Compound & Case & Theory & Remark & Dopant or impurity segregation energy, bulk Cu substitutional site as zero (negative if trapped) [eV] \\
\hline
Al at the Σ13 (510)[001] symmetric tilt grain boundary in fcc Cu & substituting on the most compressed Cu site, one solute atom per 0.98 nm² & r2SCAN meta-GGA & this method missed its lab check & 0.22 \\